Calculated properties

Ge(100)-(2×1):H with one H per dimer atom, etch step (*Ge)2(*GeH)Ge• + C2F6(g) → (*Ge)2(*GeH)GeF + CF3(CF2)(g) (the dangling bond taking F from C2F6), cell area 1.28 nm²; rev-vdW-DF2//r2SCAN+rVV10 (remark: not checked against measurements); reactant adsorption energy (negative if bound) -0.22 eV; energy of reaction for infinitely separated reactants and products 0.55 eV; ΔE (separated reactants → adsorbed products) 0.33 eV; desorption energy of the gas-phase product 0.23 eV
α-cristobalite SiO₂(101) surface with 4.9 single silanol groups/nm², reaction O-Si(SiCl3)Cl2* + H2 → O-SiH(SiCl3)Cl* + HCl (co-reactant's ligand exchange; following O-H* + Si2Cl6 → O-Si(SiCl3)Cl2* + HCl; the grafted Si is bonded to one O of the surface; SiCl3 = trichlorosilyl), cell area 1.63 nm²; rev-vdW-DF2//r2SCAN+rVV10 (remark: not checked against measurements); reactant adsorption energy (negative if bound) -0.08 eV; energy of reaction ΔE_r (reactants and products both separated) 0.96 eV; energy of the adsorbed products relative to the separated reactants, prior to desorption 0.73 eV; desorption energy of the gas-phase product 0.23 eV
β-Si3N4(0001) with 6.0 NH2 and 6.0 NH per nm², etch step (*N)2(*NH)SiF + HF(g) → (*N)2SiF2···*NH2 (HF adding across the Si-N back bond (to *NH); biaxially strained by +2%), 1.56 nm² cell; rev-vdW-DF2//r2SCAN+rVV10 (remark: not checked against measurements); reactant adsorption energy (negative if bound) -0.76 eV